First-principles data

Task: estimate the DFT-r2SCAN result for a substitutional C impurity at the P site (C_P) in monoclinic ordered NbAs₀.₇₅P₀.₂₅ [Cm, monoclinic] (1-in-6 replacement).
Answer: lattice constant a 12.15 Å, lattice constant b 3.419 Å, lattice constant c 6.823 Å, mean distance from the doped site to its 6 nearest neighbours 2.407 Å and change in volume per atom -0.992 %

Task: estimate the DFT-PBEsol result for a substitutional P impurity at the O site (P_O) (site 3 of 3) in alpha-cadmium sulphate (1-in-16 replacement).
Answer: lattice constant a 6.658 Å, lattice constant b 4.786 Å, lattice constant c 4.948 Å, mean distance from the doped site to its nearest neighbour 2.111 Å and change in volume per atom 7.067 %